Sc3IrO7 (space group C2221), neutral Sc interstitial, 44-atom cell / GGA-PBEsol (remark: not the ground state) / electronic DOS in a window of about ±0.4 eV centered on the Fermi energy 0.318 states/eV per atom / spin polarisation near the Fermi level -40.66 % / total spin magnetic moment of the cell 4.92 Bohr magnetons / maximum atom-resolved spin moment 0.745 Bohr magnetons
Zr3TaWC5 (space group Cm), neutral tantalum-on-zirconium antisite (site 3 of 3), supercell of 30 atoms / vdW-DF-C09 / electronic DOS in a window of about ±0.4 eV centered on the Fermi energy 0.279 states/eV per atom
Cd2Sn2Se3Te (space group P4mm) / r²SCAN / electronic DOS in a window of about ±0.4 eV centered on the Fermi energy 0.151 states/eV per atom
Y2Sn3Sb (space group I41/amd) / GGA-PBEsol / electronic DOS in a window of about ±0.4 eV centered on the Fermi energy 0.384 states/eV per atom
La2Pd4Ga3Si (space group C222) / GGA-PBEsol / electronic DOS in a window of about ±0.4 eV centered on the Fermi energy 0.600 states/eV per atom
Ti9NbZn2 (space group P4/mmm), neutral Ti vacancy (site 2 of 4), 24-atom cell / HSE06 (remark: doubtful: the average over energy may be far from the value at the Fermi level itself, and can even change the other way) / electronic DOS in a window of about ±0.4 eV centered on the Fermi energy 0.938 states/eV per atom
ScMnRh2 (space group Fm-3m), Au substituting for Rh, 1 in 16 / HSE06 / electronic DOS in a window of about ±0.4 eV centered on the Fermi energy 0.262 states/eV per atom / spin polarisation near the Fermi level -15.60 % / maximum atom-resolved spin moment 4.341 Bohr magnetons
TiMoAl6 (space group P4/mmm), silicon on the aluminum site (next to 8 Al and 4 Ti), 1/24 substitution / GGA-PBEsol / electronic DOS in a window of about ±0.4 eV centered on the Fermi energy 0.398 states/eV per atom
Ta4GaTe4Se4 (space group F-43m), aluminum on the gallium site, 1/4 substitution / r²SCAN / electronic DOS in a window of about ±0.4 eV centered on the Fermi energy 0.586 states/eV per atom
Ti3GaO (space group Cmcm), molybdenum on the titanium site (site 2 of 2), 1/18 substitution / LDA / electronic DOS in a window of about ±0.4 eV centered on the Fermi energy 0.665 states/eV per atom
ZrMn6GaSn5 (space group P-6m2) / BEEF-vdW / electronic DOS in a window of about ±0.4 eV centered on the Fermi energy 0.755 states/eV per atom / spin polarisation near the Fermi level -15.82 % / maximum atom-resolved spin moment 2.619 Bohr magnetons
Sr2Rh4ZnSn3 (space group P-4m2), Al substituting for Sn (5-fold site), 16.7% Al / optB86b-vdW / electronic DOS in a window of about ±0.4 eV centered on the Fermi energy 0.465 states/eV per atom
LaOsGe3 (space group I4mm), tin on the germanium site (6-fold site), 6.67% Sn-doped / HISS / electronic DOS in a window of about ±0.4 eV centered on the Fermi energy 0.282 states/eV per atom
BaSnCuSe3 (space group P21/m) / GGA-PBEsol / electronic DOS in a window of about ±0.4 eV centered on the Fermi energy 0.439 states/eV per atom
ZrNiSi2 (space group Cmcm), Al substituting for Ni, 1 in 8 / BLYP / electronic DOS in a window of about ±0.4 eV centered on the Fermi energy 0.345 states/eV per atom
UOS (space group P4/nmm) / SCAN+rVV10 (remark: doubtful) / electronic DOS in a window of about ±0.4 eV centered on the Fermi energy 1.705 states/eV per atom / spin polarisation near the Fermi level 97.68 %
Ti2Ag (space group I4/mmm), tantalum on the silver site, 1/9 substitution / HSE06 / electronic DOS in a window of about ±0.4 eV centered on the Fermi energy 0.441 states/eV per atom
CoNi4Si10 (space group C2/m), neutral cobalt-on-silicon antisite (site 1 of 5), supercell of 45 atoms / GGA-PBEsol / electronic DOS in a window of about ±0.4 eV centered on the Fermi energy 0.281 states/eV per atom
Ni6AlTe2 (space group Cm), neutral Al interstitial, 36-atom cell / r²SCAN (remark: doubtful: a label or description may not fit the structure that was computed) / electronic DOS in a window of about ±0.4 eV centered on the Fermi energy 0.652 states/eV per atom
TiCoGe (space group Pnma), gallium on the germanium site, 1/8 substitution / r²SCAN / electronic DOS in a window of about ±0.4 eV centered on the Fermi energy 0.689 states/eV per atom
HfNb5Mn4Ru2 (space group Imm2), mid pair / LDA / electronic DOS in a window of about ±0.4 eV centered on the Fermi energy 0.725 states/eV per atom
Pt3In4 (space group R-3m) / r²SCAN / electronic DOS in a window of about ±0.4 eV centered on the Fermi energy 0.400 states/eV per atom
Co4Pt5Zn (space group P4/mmm), Fe substituting for Pt (site 1 of 3), 5% Fe / GGA-PBEsol / electronic DOS in a window of about ±0.4 eV centered on the Fermi energy 1.004 states/eV per atom / spin polarisation near the Fermi level -54.21 % / maximum atom-resolved spin moment 2.811 Bohr magnetons
NbW3S7Se (space group Cm), antimony on the sulfur site (site 4 of 7), 1/14 substitution / HSE12 / electronic DOS in a window of about ±0.4 eV centered on the Fermi energy 0.169 states/eV per atom